Computed values

compound  symmetry  system  method  remark  ¹⁷⁷Hf HFC principal value Aii (lowest in magnitude) [MHz]  intermediate-magnitude principal value of the ¹⁷⁷Hf hyperfine tensor [MHz]  ¹⁷⁷Hf HFC principal value Aii (greatest in magnitude) [MHz]
HfO2  Pca21  Ta on Hf's site, charge -2, spin 1/2, about C1 symmetry, nucleus: Hf with 7 O at 2.04 to 2.24 Å, 3.38 Å from the atom with the most spin  DFT-HSE06  hardly checked against measurements for such a metal; this charge is never the stable one; the electron may be partly the host's own; the isotropic part lacks core polarization  25.6  27.3  28.0
hafnon (hafnium silicate)  -  Si_Hf-Si_Hf complex, charge +2, spin 1, about C1 symmetry, nucleus: Hf with 8 O at 2.08 to 2.33 Å, 4.01 Å from the atom with the most spin  DFT-HSE06  the isotropic part lacks core polarization  -7.73  -8.19  -8.70
aluminum nitride (AlN)  -  Hf_Al-Si_Al complex, charge +1, spin 1/2, about C1 symmetry, nucleus: Hf with 5 N at 2.02 to 2.76 Å, part of the defect and with the most spin  DFT-HSE06  hardly checked against measurements for such a metal; sensitive to the k-mesh; rough, as it's sensitive to the k-mesh; the orbital term is left out, and may be large; the isotropic part lacks core polarization  6.08  -10.5  18.9